First-principles data

| Compound | System | Theory | Remark | Result |
|---|---|---|---|---|
| Si0.5Ge0.5(100)-(2×1), with one H on each dimer atom | etch step H2O2(g) → H2O (near the surface, with no covalent bond to it) + O (on the site's neighbour Si and a further Ge), with the surface's Si-Ge parted (the first reaction of H2O2 near the Si-Si back bond of (*Ge)(*GeH)(*Si)SiH), at a site with one Si that starts bonded to Si at 2.36, Si at 2.36, Si at 2.39 and Ge at 2.41 Å, 1.22 nm² cell | transition-state theory on rev-vdW-DF2//r2SCAN+rVV10 | r2SCAN+rVV10 missed its lab check on barriers; another bond may react more easily; one random arrangement of the alloy | log10 of the rate of crossing the barrier in s⁻¹ (from the gas at 1 Torr, per free site, 25 °C) -1.3; log10 of the rate of crossing the barrier in s⁻¹ (from the gas at 1 Torr, per free site, 250 °C) 0.5; log10 of the rate of crossing the barrier in s⁻¹ (from the gas at 1 Torr, per free site, 600 °C) 1.7; log10 of the rate constant of crossing the barrier in s⁻¹ (from the adsorbed state, 25 °C) 4.6; log10 of the rate constant of crossing the barrier in s⁻¹ (from the adsorbed state, 250 °C) 8.0; log10 of the rate constant of crossing the barrier in s⁻¹ (from the adsorbed state, 600 °C) 9.9 |
| α-cristobalite SiO2(101) with 4.9 single silanols per nm² | reaction O-H* + SiMeCl3 → O-SiMeCl2* + HCl (first ligand exchange), 1.63 nm² cell | transition-state theory on RPBE//r2SCAN+rVV10 | r2SCAN+rVV10 missed its lab check on barriers | log10 of the rate of crossing the barrier in s⁻¹ (from the gas at 1 Torr, per free site, 100 °C) -18.2; log10 of the rate of crossing the barrier in s⁻¹ (from the gas at 1 Torr, per free site, 200 °C) -14.3; log10 of the rate of crossing the barrier in s⁻¹ (from the gas at 1 Torr, per free site, 300 °C) -11.7; log10 of the rate of crossing the barrier in s⁻¹ (from the gas at 1 Torr, per free site, 400 °C) -9.9 |
| otherwise H-terminated Si(111) | reaction SiH4(g) → SiH3* + H* (dissociative adsorption) at two neighbouring top atoms (bare Si and bare Si), in-plane supercell area 1.15 nm² | transition-state theory on rev-vdW-DF2//r2SCAN+rVV10 | r2SCAN+rVV10 missed its lab check on barriers | log10 of the rate of crossing the barrier in s⁻¹ (from the gas at 1 Torr, per free site, 400 °C) 4.8; log10 of the rate of crossing the barrier in s⁻¹ (from the gas at 1 Torr, per free site, 600 °C) 4.5; log10 of the rate of crossing the barrier in s⁻¹ (from the gas at 1 Torr, per free site, 800 °C) 4.4; log10 of the rate of crossing the barrier in s⁻¹ (from the gas at 1 Torr, per free site, 1000 °C) 4.3 |
| β-Si<sub>3</sub>N<sub>4</sub>(0001) bearing 6.0 NH<sub>2</sub> groups and 6.0 NH groups per nm² | reaction N-InMe2* + NH3 → N-InMe(NH2)* + CH4 (co-reactant's ligand exchange; following N-H* + InMe3 → N-InMe2* + CH4; the grafted In is bonded to one N and two NH2 of the surface), in-plane supercell area 1.50 nm² | transition-state theory on r2SCAN+rVV10 | this method missed its lab check on barriers | log10 of the rate of crossing the barrier in s⁻¹ (from the gas at 1 Torr, per free site, 100 °C) -8.6; log10 of the rate of crossing the barrier in s⁻¹ (from the gas at 1 Torr, per free site, 200 °C) -6.3; log10 of the rate of crossing the barrier in s⁻¹ (from the gas at 1 Torr, per free site, 300 °C) -4.7; log10 of the rate of crossing the barrier in s⁻¹ (from the gas at 1 Torr, per free site, 400 °C) -3.6; log10 of the rate constant of crossing the barrier in s⁻¹ (from the adsorbed state, 100 °C) -3.2; log10 of the rate constant of crossing the barrier in s⁻¹ (from the adsorbed state, 200 °C) 0.1 |